DFT results

Ga4BAs5 (#82), V_As[0] center (next to 4 Ga), supercell size: 40 atoms / rVV10 / calculated largest spacing between adjacent energy levels near the Fermi level: 0.413 eV / calculated energy separation between the highest filled and lowest empty states: 0.000 eV
In2Ga5P2As5 (#44), P_As[0] center (site 4 of 5), supercell size: 28 atoms / GGA-PBEsol / calculated largest spacing between adjacent energy levels near the Fermi level: 0.348 eV / calculated energy separation between the highest filled and lowest empty states: 0.348 eV
InGeS3, Cd substituting for In in a sheet, 1 in 8 / GGA-PBEsol / calculated largest spacing between adjacent energy levels near the Fermi level: 1.737 eV / calculated energy separation between the highest filled and lowest empty states: 0.000 eV
Na2BSO4F3 (P-1), N substituting for O (site 2 of 4), 12.5% N / GGA-PBEsol / calculated largest spacing between adjacent energy levels near the Fermi level: 4.285 eV / calculated energy separation between the highest filled and lowest empty states: 0.923 eV
tetragonal Na3SbS4 (#114) / DD-r2SCANH / calculated largest spacing between adjacent energy levels near the Fermi level: 4.096 eV / calculated energy separation between the highest filled and lowest empty states: 4.096 eV
Zn20S4TeSe15 (#1) / HSE / calculated largest spacing between adjacent energy levels near the Fermi level: 2.420 eV / calculated energy separation between the highest filled and lowest empty states: 2.420 eV
iron silicide (FeSi2) (#64), Hf_Fe center (site 2 of 2), site fraction 1/16 / DD-RSH-CAM / calculated largest spacing between adjacent energy levels near the Fermi level: 0.896 eV / calculated energy separation between the highest filled and lowest empty states: 0.896 eV; vs experimental value: undoped FeSi2 (β, Cmce): band gap 0.85 eV (direct)
Cu2CdSnTe4 (I-42m), Hg substituting for Cd, 1 in 4 / HSE / calculated largest spacing between adjacent energy levels near the Fermi level: 0.559 eV / calculated energy separation between the highest filled and lowest empty states: 0.559 eV
ZnGa2O4 (Imma) / GGA-PBEsol / calculated largest spacing between adjacent energy levels near the Fermi level: 1.347 eV / calculated energy separation between the highest filled and lowest empty states: 1.347 eV
Hf3PtS8, neutral S vacancy (site 2 of 4) in a sheet, 36-atom cell / HISS / calculated largest spacing between adjacent energy levels near the Fermi level: 2.070 eV / calculated energy separation between the highest filled and lowest empty states: 2.070 eV
chalcopyrite CuAlTe2, Ge_Cu center, site fraction 1/8 / HSE / calculated largest spacing between adjacent energy levels near the Fermi level: 1.184 eV / calculated energy separation between the highest filled and lowest empty states: 0.000 eV; vs experimental value: undoped CuAlTe2 (I-42d): band gap 2.06 eV
rubidium calcium nickel fluoride (Rb2CaNiF6) (#225) / r2SCAN+rVV10 / calculated largest spacing between adjacent energy levels near the Fermi level: 3.571 eV / calculated energy separation between the highest filled and lowest empty states: 3.571 eV